Simulation summary

## Zn5C2Te in P-62m
GGA-PBE results
K0: 71 GPa

## Ni₂PdFe in R3m, -3% strain along [0001], no Poisson relaxation
r²SCAN results
density of states N(E) averaged over approximately EF ± 0.2 eV: 0.995 states/eV per atom
avg. Fermi velocity vF: 3.137 10⁵ m/s
spin polarization P close to the Fermi level: -72.39 %
maximum site-projected spin moment: 3.017 μ_B
total energy per atom referenced to zero strain: 13.13 meV/atom
σ_uniaxial (tensile > 0): -11.39 GPa